Formula, Symmetry, Case, Theory, Remark, Result
m-hafnia, -, "Fe interstitial, 300 K, defect conc. 1E20/cm3, q = +3, 3 unpaired e⁻, relaxation-time approx., excl. free-carrier scattering", PBEsol (partly with r2SCAN force constants) + T-matrix and Boltzmann transport, the same calculation in r2SCAN missed its lab check on dopants that give free carriers; the defect's scattering is probably a little low; leaves out scattering by the defect's spin or reorientation; the host's anharmonic force constants fit less well than usual, phonon frequency (below which 50% of the heat is carried) 2.0 THz; phonon mean free path (below which 50% of the heat is carried) 40 nm
SiO₂/Si₀.₇₅Ge₀.₂₅(001) strained to Si, -, "interstitial H (charge +1; 4.5 Å into the amorphous SiO2 from the interface; nearest its centre are H at 0.0 Å, O at 1.0 Å and Si at 2.3 Å) in a stack", PBEsol on HSE06 geometries, atoms' shifts narrowly missed their lab check; one small model of the interface; the alloy is an ordered stand-in, initial-state O 1s binding-energy shift caused by the defect (one atom 3.4 Å from the defect's centre) 0.57 eV; initial-state O 1s binding-energy shift caused by the defect (one atom 3.5 Å from the defect's centre) 1.31 eV
gas-phase abstraction Pt(MeCp)(CH3)3 + NH2 → Pt(MeCp)(CH2)(CH3)2 + NH3, -, -, transition-state theory with Eckart tunneling on r2SCAN-D4//ωB97X-D3(BJ), not checked against measurements, "log10 of the rate constant in cm³ molecule⁻¹ s⁻¹ (100 °C, high-pressure limit) -14.1; log10 of the rate constant in cm³ molecule⁻¹ s⁻¹ (200 °C, high-pressure limit) -14.0; log10 of the rate constant in cm³ molecule⁻¹ s⁻¹ (300 °C, high-pressure limit) -13.9; log10 of the rate constant in cm³ molecule⁻¹ s⁻¹ (400 °C, high-pressure limit) -13.8"
"F adsorbed on clean NiAl(110), coverage 26.0 nm⁻²", -, 0.92 nm² slab cell, rev-vdW-DF2//r2SCAN+rVV10, "a rebuilt layer, which a real surface needn't reach; r2SCAN+rVV10 missed its lab check on level shifts", work function 6.16 eV; change in work function from the unmodified surface 1.27 eV
"chlorine-modified α-quartz SiO₂(0001), obtained from the bare siloxane-terminated surface by replacing 3.5 O/nm² with 2 Cl apiece", -, 1.44 nm² slab cell, r2SCAN+rVV10, "a rebuilt layer, which a real surface needn't reach; from a provisional projection", mean Cl-Si ICOHP (added Cl bonded to 1 Si) -8.27 eV; mean Cl-Si bond order ICOBI (added Cl bonded to 1 Si) 0.91
BHN(CH₃)₂(ads) → N(CH₃)₂(ads) + BH(ads) on Mo(110), -, -, rev-vdW-DF2, -, B-N distance in the transition state (breaking bond) 2.30 Å; magnitude of the transition state's imaginary frequency (rigid slab) 299 cm-1; net Bader charge on the adsorbate in the transition state -0.87 e; zero-point correction to the forward barrier -0.08 eV
C₆H₁₄NO₄ monocation in an aqueous medium, -, "singlet, protonated at alcohol O ×2, amine N and carboxyl O; ligand, in any protonation state: bicinate", ωB97M-V/SMD//B3LYP-D4 with no outer waters, -, HOMO energy -10.714 eV; LUMO energy (may be a diffuse state) 0.854 eV; continuum solvation energy -297.3 kJ/mol; dipole moment (about the center of mass) 7.29 D
a-InGaZnO (In:Ga:Zn = 1:1:2), -, "O atom (bonded to 1 In, 1 Ga and 2 Zn at 1.86 to 2.21 Å), melt-quench model no. 6, without defects", r2SCAN, such values missed their lab check; a learned potential made the glass, quadrupole coupling C_Q of ¹⁷O 3.47 MHz; field-gradient asymmetry η 0.67
amorphous InGaZnO4 (cooled at 3 K/ps), -, "O atom (bonded to 1 In, 1 Ga and 1 Zn; 3.16 Å from the defect) at an O vacancy (charge 0; the missing O was bonded to 3 In and 1 Zn; nearest metals In at 1.4 Å, In at 2.0 Å, In at 2.7 Å, Zn at 2.7 Å and Ga at 3.1 Å)", r2SCAN, not checked against measurements; a learned potential made the glass; it may ionize in a larger cell; with the core hole its sign may differ, initial-state O 1s binding-energy shift (relative to its element's mean in the defect-free film) -0.16 eV; initial-state O 1s binding-energy shift (relative to the same atom without the defect) -0.01 eV
a-InGaZnO (In:Ga:Zn = 4:2:3), -, "O atom (bonded to 1 Ga and 3 Zn; to 1 Ga and 2 Zn without the defect; 3.17 Å from the defect) at an O vacancy (charge 0; the missing O was bonded to 1 In, 1 Ga and 1 Zn; nearest metals Ga at 1.6 Å, Zn at 1.7 Å, In at 2.3 Å, In at 3.0 Å and Zn at 3.1 Å)", r2SCAN, not checked against measurements; a learned potential made the glass; with the core hole its sign may differ, initial-state O 1s binding-energy shift (relative to its element's mean in the defect-free film) -0.27 eV; initial-state O 1s binding-energy shift (relative to the same atom without the defect) -0.14 eV
"RuCp2 adsorbed on bare TiN(111), ending in Ti", -, "adsorbed without dissociation, 1.08/nm²", r2SCAN+rVV10, "partly dissociated, with a bond stretched by over 18%; may include a change of the slab's magnetic state; the slab's magnetism is unchecked; the slab's magnetism is probably much exaggerated; at best metastable, as a reacted form is lower in r2SCAN+rVV10", shortest bond from adsorbate Ru to surface Ti 2.57 Å; shortest bond from adsorbate C to surface Ti 2.04 Å; shortest bond from adsorbate H to surface Ti 1.92 Å; largest change in Ru-C bond length on adsorption 0.933 Å; largest change in C-C bond length on adsorption 0.165 Å; largest change in C-H bond length on adsorption 0.106 Å
free pair of neutral carbon and indium atoms, -, "spin-polarized (unrestricted), lowest state found", scalar-relativistic r2SCAN, -, expectation value of S² (1 Å apart) 0.75; expectation value of S² (1.1 Å apart) 0.75; expectation value of S² (1.2 Å apart) 0.76; expectation value of S² (1.3 Å apart) 0.76; expectation value of S² (1.4 Å apart) 0.76; expectation value of S² (1.5 Å apart) 0.77
the reaction SiH2I* → SiHI* + H* on Ni/Si-terminated NiSi(111), -, -, optB88-vdW//rev-vdW-DF2, not checked against measurements, reaction energy (each species adsorbed separately) -0.49 eV
gaseous CH2=CMeCOOMe, -, name: methyl methacrylate, PBE0-D3(BJ)//ωB97X-D3(BJ), this method's mean absolute error is over its lab check's limit; the ion is at best metastable, adiabatic electron affinity -0.02 eV
niobium trialuminide, "I4/mmm, tetragonal", "randomly distributed substitutional Nb on Al sites, D0₂₂ structure, 3.1 defects per 100 lattice sites, i.e. 4% of the Al sublattice", r2SCAN on PBEsol geometries, -, rough share of the projected density of states at the Fermi level (on Al) 10 %; rough share of the projected density of states at the Fermi level (on Nb) 90 %
loss of I⁻ from SnFI₂ on gas-phase electron attachment to leave neutral SnFI, -, -, CCSD(T)//ωB97X-D3(BJ), not checked against measurements, thermochemical threshold energy at 0 K -2.19 eV
gaseous SeF5, -, name: selenium pentafluoride, ωB97M-V//ωB97X-D3(BJ), not checked against measurements, vertical ionization energy 12.28 eV; adiabatic ionization energy 10.84 eV; vertical electron affinity 4.05 eV; anion vertical detachment energy 5.99 eV
"bare Si(100), with buckled dimers (p(2×2))", -, "Si atom (bonded to 3 C and N) of intact adsorbed SiMe3(NMe2), coverage 0.85 per nm²", HSE06 ΔSCF on r2SCAN+rVV10 geometries, "its lab check passed, but had no case like this", "core-level Si 2p3/2 binding energy (from the vacuum level of the adsorbate-free surface, calibrated to one measured line) 106.70 eV; core-level Si 2p3/2 binding-energy shift (relative to the substrate's own line) 2.40 eV"
ZnCl_ads on iridium (111), -, -, rev-vdW-DF2, -, net Bader charge on the adsorbate 0.19 e; work function change on adsorption (one adsorbate per 1.03 nm²) 0.67 eV; highest harmonic wavenumber of the adsorbate 412 cm-1
gas-phase reaction PdBr → Pd + Br, -, -, a collision-limit estimate on ωB97M-V//PBE0-D3(BJ), not checked against measurements, log10 of an upper bound on the high-pressure rate constant in s⁻¹ (200 °C) -10.3; log10 of an upper bound on the high-pressure rate constant in s⁻¹ (300 °C) -6.1; log10 of an upper bound on the high-pressure rate constant in s⁻¹ (400 °C) -3.1
amorphous HfO₂ on single-layer MoS₂, -, Hf atom (bonded to 7 O at 2.03 to 2.30 Å; 2.3 Å into the amorphous HfO2 from the interface) in a stack, PBEsol ΔSCF on HSE06+D3(BJ) geometries, atoms' shifts narrowly missed their lab check; one small model of the interface; the frozen core made Hf's shifts 21% too large in test molecules, core-level Hf 4f binding-energy shift (relative to the mean line inside the amorphous HfO2) 0.06 eV; initial-state part of the Hf 4f shift (relative to the mean line inside the amorphous HfO2) 0.12 eV; final-state (screening) part of the Hf 4f shift (relative to the mean line inside the amorphous HfO2) -0.06 eV
gas-phase reaction Al(C2H5)2(acac) → AlH(C2H5)(acac) + C2H4, -, acac: acetylacetonate, RPBE//PBE0-D3(BJ), not checked against measurements, reaction enthalpy at 298 K 94.9 kJ/mol
S substituting for Ir at the metastable form of the coincidence interface of IrAl(110) with O-terminated α-quartz SiO2(0001), -, "substituting on the most open Ir site, one solute atom per 1.27 nm², matched at 10:6 surface cells, rotated by 0°, SiO2 strained by 1.4% and -0.6%", r2SCAN, "not checked against measurements; an idealized interface, with no sites tried inside the SiO2; the partner has distorted; the clean interface may be only metastable; the host has moments that may be an artifact", segregation energy from a substitutional site in bulk IrAl (negative if bound) -5.08 eV
gas-phase reaction Ru(PhEt)(cod) → Ru(PhEt) + cod, -, "PhEt: ethylbenzene, cod: 1,5-cyclooctadiene", a collision-limit estimate on r2SCAN-D4//PBE0-D3(BJ), not checked against measurements, log10 of an upper bound on the high-pressure rate constant in s⁻¹ (200 °C) -20.0; log10 of an upper bound on the high-pressure rate constant in s⁻¹ (300 °C) -12.8; log10 of an upper bound on the high-pressure rate constant in s⁻¹ (400 °C) -7.7
cyclo[C(CH(CH₃)₂)CH₂CH₂CH(CH₃)CHCH](ads) on Ru(101̄1), -, -, rev-vdW-DF2, -, shortest bond from adsorbate C to surface Ru 2.15 Å; shortest bond from adsorbate H to surface Ru 1.88 Å; longest C-C bond length within the adsorbate 1.54 Å; longest C-H bond length within the adsorbate 1.20 Å
free pair of neutral calcium and iodine atoms, -, "spin-polarized (unrestricted), lowest state found", scalar-relativistic r2SCAN, -, expectation value of S² (0.25 Å apart) 0.79; expectation value of S² (0.3 Å apart) 3.79; expectation value of S² (0.35 Å apart) 0.76; expectation value of S² (0.4 Å apart) 0.76; expectation value of S² (0.45 Å apart) 0.76; expectation value of S² (0.5 Å apart) 0.76
charge-compensated Gd-doped tetragonal HfO₂ (P42/nmc) with Gd on 6.25% of cation sites and vacancies on 1.56% of O sites, -, "εxx = εyy = +3% referred to the polar phase's (001) plane, this phase's own lowest-energy orientation, one SQS realization, Hf₃₀Gd₂O₆₃", PBEsol, "not checked against measurements; the tetragonal cell is distorted, and is tetragonal only on average", mean optical permittivity 4.88
indium(III) phosphide, "F4̄3m, cubic", "perfect 0° (screw) dislocation, Burgers vector 1/2⟨110⟩, line along ⟨110⟩, core structure: shuffle set, in the middle of a six-membered ring, dipole array with cores 20 Å apart", r2SCAN, not checked against measurements, shortest In-P bond (at the core) 2.50 Å; longest In-P bond (at the core) 2.76 Å
a-InGaZnO (In:Ga:Zn = 1:1:4), -, "In atom (bonded to 6 O; 2.67 Å from the defect) at an O vacancy (charge +2; the missing O was bonded to 1 In, 1 Ga and 2 Zn; nearest metals Zn at 1.7 Å, Zn at 2.1 Å, Ga at 2.3 Å, In at 2.7 Å and Zn at 3.1 Å)", r2SCAN, "not checked against measurements; a learned potential made the glass; without the cell's charged background, about 0.2 eV higher per unit of positive charge; with the core hole its sign may differ", initial-state In 1s binding-energy shift (relative to its element's mean in the defect-free film) -0.13 eV; initial-state In 1s binding-energy shift (relative to the same atom without the defect) -0.12 eV
gaseous PtBr(CO), -, name: bromo(carbonyl)platinum, ωB97M-V without VV10//ωB97X-D3(BJ), -, dipole moment 3.33 D
Cu on the Si site at the Σ11 (113)[11̄0] symmetric tilt grain boundary in fluorite NiSi₂, -, 1 solute atom per 0.72 nm², r2SCAN, not checked against measurements; the solute relaxes over 1 Å off that site, segregation energy from a substitutional site in bulk NiSi2 (negative if bound) (most stable site) 0.32 eV
Ru at the coincidence interface of Cu(111) with two sheets of graphene, -, "one solute atom per 0.66 nm², matched at 12:13 surface cells, rotated by 16.1°, graphene strained by -1.5% and -1.5%", r2SCAN+rVV10, "not checked against measurements; an idealized interface, with no sites tried inside the graphene", segregation energy from a substitutional site in bulk Cu (negative if bound) (most stable site) 0.15 eV